Calculated properties

ωB97X-D3(BJ) gives gaseous AsOBr2 (name: dibromooxoarsenic) a Hirshfeld charge q(As) of 0.42 e, a Hirshfeld charge q(O) of -0.31 e, a Hirshfeld (stockholder) charge of each Br atom of -0.05 e, a Hirshfeld spin population on the As atom of 0.31, a Hirshfeld spin population on the O atom of 0.36 and a Hirshfeld spin population on each Br atom of 0.17.
ωB97M-V//ωB97X-D3(BJ) gives the removal of one iodine atom from an isolated CHBrI molecule to leave CHBr (remark: not checked against measurements; a ground state's spin is unsure) an energy required to break the bond at T = 0 K of 2.30 eV.
DFT-r2SCAN gives an In atom (bonded to 6 O; 3.79 Å from the defect) at an O vacancy holding two H (charge +2; as one H on metal and a hydroxyl; the missing O was bonded to 1 In, 1 Ga and 1 Zn; nearest metals Zn at 1.7 Å, Ga at 2.0 Å, In at 2.8 Å, Zn at 3.3 Å and Zn at 3.3 Å) in amorphous In-Ga-Zn oxide (In:Ga:Zn = 5:1:6) (remark: not checked against measurements; a learned potential made the glass; without the cell's charged background, about 0.2 eV higher per unit of positive charge; with the core hole its sign may differ) an initial-state contribution to the In 1s binding energy shift from the average over In atoms in the defect-free film of 0.15 eV and an initial-state In 1s core-level binding energy shift relative to the same atom in the defect-free structure of -0.17 eV.
r2SCAN-D4//ωB97X-D3(BJ) predicts that the gas-phase dissociative electron attachment e⁻ + Si(GeH3)(OMe)3 → Si(OMe)3⁻ + GeH3 (remark: not checked against measurements) has a 0 K thermochemical limit for the reaction of 1.86 eV.
rev-vdW-DF2 predicts that C on B's site beside P on N's site in free-standing monolayer h-BN (remark: depends on the cell's size; not checked against measurements) has a binding energy Eb (energy released on pairing) for neutral defects of 1.02 eV.
HISS predicts that interstitial H near the interface of Al2O3 on 4H-SiC(0001) (3.7 Å into the amorphous Al2O3 from interface 1, the Si face, (0001), of 4H-SiC against Al2O3, bonded to 1 O at charge +1, bonded to 2 Al at charge -1, Fermi level at the VBM of 4H-SiC, against H2 molecules) (remark: one site in one model; not checked against measurements) has a formation energy (q = 0) of 2.35 eV.
PBEsol on rescaled r2SCAN geometries gives a suspended (001)-oriented film, 0.78 nm in thickness, of MoSi2 in I4/mmm (6-atomic-layer slab, both surfaces Si-terminated, unrelaxed spacing of 1.29 Å to the subsurface Mo layer, T = 300 K, transport along [110]) (remark: not checked against measurements; very sensitive to the Fermi level) a ballistic Landauer conductance per unit width at μ − EF = -0.2 eV of 8.04 G₀/nm, a ballistic Landauer conductance per unit width at μ − EF = -0.1 eV of 5.38 G₀/nm, a ballistic Landauer conductance per unit width at μ − EF = +0.1 eV of 6.07 G₀/nm and a ballistic Landauer conductance per unit width at μ − EF = +0.2 eV of 6.80 G₀/nm.
RPBE on rescaled rev-vdW-DF2 geometries predicts that migration of the H atom deeper into Cu at its (100) surface (starting at the energetically preferred surface site and ending at the preferred site in the first 2.15 Å below the surface, 1.7 H atoms/nm²) has an overall ΔE‡ (no ZPE correction) of 0.95 eV.
harmonic transition-state theory on rev-vdW-DF2 predicts that the surface reaction CCHCHCHCCHCHC_ads → CHCHCHC_ads + CCHCHC_ads on Rh(111) with an O precoverage of 6.0 × 10¹⁴ atoms/cm² (periodic surface cell of 1.01 square nanometres) (remark: this method missed its lab check on clean surfaces' barriers; the layer rearranges into a higher form than its reference, and a lower one may exist; may be too fast, as any rise to the separated fragments isn't counted) has a log10(k_rev/s⁻¹) at 300 °C, per site at unit coverages of 5.9.
DFT-HSE06 predicts that Pca2₁ Hf0.5Zr0.5O2 with 3.12% Mg on cation sites, compensated by vacancies on 1.56% of O sites (at zero stress, single quasirandom Zr16Hf15MgO63 supercell without domain walls, tensor axes: 1 long axis, 3 along P (P = 0 in fluorite)) (remark: not checked against measurements) has a stiffness tensor element c11 of 346 GPa, a stiffness tensor element c22 of 398 GPa, a stiffness tensor element c33 of 400 GPa, a stiffness tensor element c23 of 128 GPa, a stiffness tensor element c13 of 99 GPa and a stiffness tensor element c12 of 131 GPa.
harmonic transition-state theory on RPBE//rev-vdW-DF2 predicts that the transfer of SiI3 from adsorbed cyclo[C(CH3)(SiI3)CHCHCHCH] to the Si-terminated (011) face of PtSi (axis order b < a < c) to leave an adsorbed MeCp ligand (remark: a pose with a barely broken bond is lower) has a log10(k_rev/s⁻¹) at 300 °C, per site at unit coverages of -2.2.
r2SCAN+rVV10 predicts that a 5-layer stack of WSe2 in AbA BcB CbC BaB AcA stacking (sites lettered from the bottom, anions in capitals) (remark: not checked against measurements) has a layer-layer binding energy per vdW interface of 22.05 meV Å⁻², a dipole potential step (upper vacuum relative to lower vacuum) of -144.5 mV and an out-of-plane 2D polarization (positive upward) of -1.279 pC/m.
r2SCAN + Landauer transport gives (011)-twinned MnP-type NiSi with Si replaced by P at the twin boundary (3.01 solute atoms/nm²) (remark: this method missed its lab check on pure metals' clean boundaries; may not be converged) a solute contribution to the specific grain boundary resistance of 0.020 fΩ m², a specific resistance of 1.86 fΩ m², an electron reflection coefficient R (mean) of 51.2 % and a conductance per area from the Landauer formula of 0.2751 ×10¹⁵ S/m².
LAK on r2SCAN geometries gives a Ga atom (neighbours O at 1.84, 1.86, 1.87 and 1.89 Å; nearest metal Ga at 3.07 Å; 6.39 Å from the defect) at an O vacancy holding one H (charge 0; as H on metal; the missing O was bonded to 1 In and 2 Zn; nearest metals Zn at 1.9 Å, In at 2.4 Å, Zn at 2.9 Å, Ga at 3.1 Å and Ga at 3.4 Å) in underdense amorphous InGaZnO4 of density 5.24 g/cm³ (remark: a learned potential made the glass; the structure isn't a minimum in HSE06; this form is never the stable one in HSE06) a l = 0 component of the spin population in the atom's PAW augmentation sphere of 0.002 electrons, a p-orbital spin population in the atom's PAW sphere of 0.002 electrons and a d-orbital spin population in the atom's PAW sphere of 0.001 electrons.
ωB97M-V//ωB97X-D3(BJ) predicts that the removal of one hydrogen atom from an isolated BH3(PH3) molecule to leave BH2(PH3) (remark: not checked against measurements) has an energy required to break the bond at T = 0 K of 3.94 eV.
ωB97M-V//ωB97X-D3(BJ) predicts that gaseous SnMe3(O2CH) (name: (formato)trimethyltin) has a proportion of Sn 5p character in the extra electron's orbital at the rearranged anion geometry of 41 %, a proportion of Sn 5s character in the extra electron's orbital at the rearranged anion geometry of 21 %, a proportion of C 2p character in the extra electron's orbital at the rearranged anion geometry of 15 %, a proportion of O 2p character in the extra electron's orbital at the rearranged anion geometry of 10 %, a proportion of H 1s character in the extra electron's orbital at the rearranged anion geometry of 6 % and a root-mean-square radius of the orbital occupied by the excess electron in the rearranged anion of 2.1 angstrom.
DFT-HSE06 gives oxygen vacancy in amorphous In–Ga–Zn–O (In:Ga:Zn = 3:1:2) (168-atom supercell, sample 7, EF at the CBM, referenced to ½O2) (remark: a learned potential made the glass; not checked against measurements) an E_form (q = +2, most stable site) of 1.36 eV and an E_form (q = 0, most stable site) of 2.68 eV.
PBEsol ΔSCF on r2SCAN+rVV10 geometries predicts that a Cl atom (bonded to O of the surface) of reacted Cl2 (split into Cl (on O) and Cl (on Al)) on bare (0001) surface of α-Al2O3 (adsorbed at an areal density of 0.73/nm²) (remark: not checked against measurements; other products may be lower; less sure, as electrons probably drifted into a level that the hole pulls down) has a chemical shift ΔEb of the chlorine 2p3/2 binding energy relative to chlorine bonded to chlorine in Cl2 vapour of -2.78 eV.
r2SCAN molecular dynamics predicts that one impact of a neutral 25 eV Ar atom on adsorbate-free W(110) (incident along the normal, aimed at a point 0.1 Å from the middle of the widest gap between the top atoms, on a line that passes 1.57 Å from W at the top and 1.73 Å from W at the top, slab at 0 K) (remark: one trajectory, not a mean) has a final KE of the retained atoms (t = 429 fs) of 6.61 eV, a rise in the system's potential energy when the run ends at 429 fs of 6.80 eV and a cumulative energy removed by heat-bath damping at the end of the run (t = 429 fs) of 6.78 eV.
r2SCAN+rVV10 gives Be-Ge co-doped wurtzite AlN with 12.5% Be and 12.5% Ge on the cation sites (unstressed single-domain crystal, disorder represented by a single Al36Be6Ge6N48 quasirandom cell) (remark: this method missed its lab check) a piezoelectric strain constant d33 of 4.3 pm/V, a piezoelectric strain constant d31 of -1.8 pm/V, a piezoelectric strain constant d15 of -2.3 pm/V and an effective d33,f of a film clamped by its substrate, along c of 3.34 pm/V.
LDA on rescaled PBEsol geometries predicts that the (221) Ir surface in Fm-3m (non-reconstructed, misoriented from the (111) plane) (remark: not checked against measurements) has a surface energy of 3.20 J/m^2.
LAK predicts that oxygen vacancy in W(110)/amorphous HfO2/W(110) capacitor stack (1.2 Å from the outermost electrode layer at interface 1, site with 1 Hf + 3 W nearest neighbours, areal density 8.8×10¹³ cm⁻²) (remark: one site in one model) has an electron transfer to the electrode from the defect (QTAIM/Bader), number of electrons of 1.06.
r2SCAN+rVV10 gives tetrakis(dimethylamido)titanium adsorbed on a full inhibitor layer of aniline (bound by aniline + OH* → C6H6N* + H2O; 2.7 per nm²) on amorphous TiO2 with 4.1 OH per nm² (1.46 nm² cell) (remark: it binds more strongly between the inhibitors; one patch of a glass that a learned potential made) a d(H_ads–Ti_surf), shortest of 2.37 angstrom, a height of the precursor Ti atom above the topmost heavy atom of the undisturbed layer of -0.8 angstrom and a net Bader charge on the adsorbed molecule of 0.03 e.
r2SCAN+rVV10 gives a 3-atom Rh cluster on Si(100)-(2×1), with one H on each dimer atom (lowest form found, including any reaction with the surface) (remark: this method missed its lab check; an atom lies within the surface; it reacts with the surface, and a lower structure may well be missing) an energy per atom to break the cluster up completely into isolated adatoms on the surface of 0.58 eV, a formation energy per atom with respect to bulk metal of 0.44 eV and a per-atom atomization energy of the supported cluster, to free atoms and the bare surface of 5.35 eV.
r2SCAN+rVV10 gives a Br atom (bonded to Hf of the surface; accepting an H bond from N, accepting 2 H bonds from O) of reacted HBr (split into Br (on Hf) and H (on O)) on aminated monoclinic HfO2(001), with 3.8 bridging NH2 and 3.8 bridging OH per nm² (coverage 0.95 per nm²) (remark: the surface is metastable, as it has a lower form; other products may be lower) an adsorbate–surface Br–Hf bond length of 2.94 angstrom, a minimum H···A hydrogen-bond distance with this atom as acceptor A and O as donor of 2.22 angstrom, a H···A hydrogen-bond length (accepted from N) of 2.64 angstrom and a height z (z = 0 at the top heavy atom of the adsorbate-free surface) of 1.4 angstrom.
r2SCAN+rVV10 gives monoclinic (P21/c) Hf0.5Zr0.5O2 with Sr on 3.12% of the cation sites and compensating vacancies on 1.56% of the O sites (clamped to the polar phase's (001) plane at -3% biaxial strain, in its own lowest orientation, one quasi-random Zr16Hf15SrO63 cell) a monoclinic angle of 97.4 degrees, a V/N_cation of 33.47 Å3 and a mean in-plane stress (tensile positive) of -13.8 GPa.
DFT-r2SCAN predicts that interstitial F at the coincidence interface of Si-terminated CoSi2(111) with Si-terminated 3C-SiC(111) (one solute atom per 1.10 nm², matched at 9:13 surface cells, rotated by 13.9°, SiC strained by 1.5% and 1.5%) (remark: not checked against measurements; an idealized interface, with no sites tried inside the SiC) has a fracture-surface segregation energy of an interstitial solute relative to bulk CoSi2, solute on the CoSi2 side (negative if bound) of -4.34 eV.
r2SCAN+rVV10 gives the reaction Si2H6(g) → Si2H5* + H* (dissociative adsorption; Si2H5 goes to the Ge atom and H to the Si atom) at the two atoms of one dimer (bare Ge and bare Si) on bare germanium (001) wafer surface, 2×1 reconstructed (2.56 nm² simulation cell) a transition-state interatomic distance of the Si–Ge bond made in the reaction of 2.78 angstrom, a transition-state interatomic distance of the H–Si bond made in the reaction of 1.58 angstrom, a TS bond length of the Si–H bond that is cleaved of 1.79 angstrom and a lower bound on the imaginary vibrational wavenumber of the transition state of 147 cm^-1.
scalar-relativistic CCSD(T) gives a free pair of neutral ruthenium and thallium atoms (lowest electronic state obtained, classical binary collision, repulsive part of the potential only, energy in the centre-of-mass frame) (remark: not checked against measurements; less sure, as one determinant describes the pair poorly) a transport cross section at 100 eV of 5.62 Å², a transport cross section at 300 eV of 3.63 Å² and a transport cross section at 1000 eV of 2.10 Å².
rev-vdW-DF2//r2SCAN+rVV10 predicts that the reaction N-H* + PH2(tBu) → N-PH(tBu)* + H2 (PH2(tBu) = (tert-butyl)phosphine) on non-crystalline Si3N4 with 4.3 surface NH2 and 4.3 surface NH per square nanometer (1.16 nm² periodic slab model) (remark: not checked against measurements; its edge-sharing tetrahedra may be unusually reactive; one patch of a glass that a learned potential made; the slab has a lower form) has a reaction energy to the adsorbed products, relative to the separated reactants of -0.14 eV, an energy of the separated products relative to the separated reactants of -0.06 eV and an E_des of the gaseous product of 0.08 eV.
LC-ωPBE-D3(BJ)/SMD//B3LYP-D4 predicts that the aqueous cleavage of the Ga-Sb bond of GaCl2(H2O)-SbH2 (a cluster model of GaSb) by HCl (3 further explicit waters, etchant at 1 mol/L, its parts already together, a path on which the metal first binds the new group) (remark: this method missed its lab check; includes the metal's uptake of water; the metal may hold too few waters) has a Gibbs energy ΔG of the post-reactive complex relative to the reactants at infinite separation (25 °C) of -26.9 kJ mol⁻¹.
ωB97M-V//ωB97X-D3(BJ) predicts that gaseous WO2(OH) (name: hydroxodioxotungsten) has a weight of W-centered 5d orbitals in the vertical-ionization hole orbital of 54 %, a weight of W-centered 6s orbitals in the vertical-ionization hole orbital of 30 %, a weight of O-centered 2p orbitals in the vertical-ionization hole orbital of 12 %, a share of the vertical-ionization hole orbital not accounted for by the isolated atoms' occupied shells of 4 % and a r_rms (ionized orbital, vertical ionization) of 1.4 angstrom.